Computed values

DD-RSH-CAM run on HfZrO4 (Cmmm), interstitial W (remark: a lower state may be missing; spin-orbit coupling matters here, and is left out; less sure for a partly filled d or f shell; the carriers may be the host's own; a charge may not be stable; this method missed its lab check) finished: transition level above valence band (-2/-4) = 5.81 eV, transition level below conduction band (-2/-4) = 0.64 eV
HSE06 on r2SCAN+rVV10 geometries run on a free-standing (110) film of 8 cation layers cut from tetragonal (P42/nmc) HfO2, indexed on a 3.6 × 3.6 × 5.2 Å cell, with 2 × (O replaced by 2 F) on each face per 26 Å² cell (remark: this method missed its lab check; it may have no barrier to the lower form; only metastable; the k-mesh can miss a band edge) finished: ionisation energy (from the bulk band edge, face with the higher vacuum level) = 8.97 eV, ionisation energy (from the bulk band edge, face with the lower vacuum level) = 8.94 eV
rev-vdW-DF2 run on loss of one H atom from adsorbed CHNH₂ to the W(110) surface, leaving CHNH* and H* finished: N-H distance in the transition state (breaking bond) = 1.40 Å, magnitude of the transition state's imaginary frequency (rigid slab) = 1246 cm-1, net Bader charge on the adsorbate in the transition state = -0.96 e, zero-point correction to the forward barrier = -0.17 eV
r2SCAN+rVV10 run on MgCl₂(101̄4), top Mg atom (originally bonded to 5 Cl) carrying 1 I (the surface has 1 Cl fewer), 1.56 nm² cell finished: Bader charge of the Mg atom = 1.72 e, outward displacement of the Mg atom = 0.08 Å, length of the Mg atom's shortest bond to the surface = 2.40 Å, number of the Mg atom's remaining bonds to the surface = 4
ωB97X-D3(BJ) run on gas-phase silylation Ru(Me-amd)2(CO)2 + Si2H6 → Ru(Me-amd)(SiH3)(CO)2 + SiH3N(C(CH3)(NCH3))(CH3), Me-amd: N,N'-dimethylacetamidinate finished: Si-N distance (new bond in the second product) = 1.76 Å, Si-N Mayer bond order (new bond in the second product) = 1.14, Hirshfeld charge on the Si in the second product = 0.32 e
transition-state theory on r2SCAN+rVV10 run on bare amorphous Al2O3, MoF6 adsorbed, 1.11 nm² cell, gas at 10 Pa (remark: one patch of a glass that a learned potential made; the adsorbed molecule has a nearly broken bond) finished: log10 of the equilibrium fractional coverage by the intact molecule, ignoring reactions (250 °C) = 0.0
r2SCAN+rVV10 run on Y-doped layered hexagonal Al₀.₇₅Sc₀.₂₅N (8.33% of cation sites, layers held flat), clamped to the wurtzite phase's (0001) plane at -1% biaxial strain, one quasi-random Al32Sc12Y4N48 cell (remark: not checked against measurements) finished: energy relative to the wurtzite film = 343.3 meV per formula unit
PBEsol on HSE06 geometries run on 4H-silicon carbide, silicon–carbon divacancy, 4H polytype, charge -1, spin 1/2, on the quasi-cubic site of C and the quasi-cubic site of Si, about Cs symmetry, nucleus: Si with 4 C at 1.81 to 1.91 Å, 3.67 Å from the atom with the most spin, mean of 2 alike (remark: a mean over unlike nuclei or directions) finished: net spin on the atom (in its Voronoi cell) = 0.003 electrons